DFT results

Task: estimate the r2SCAN+rVV10 result for the (10-10) surface of ClO3F in R3m.
Answer: surface energy σ 0.08 J/m²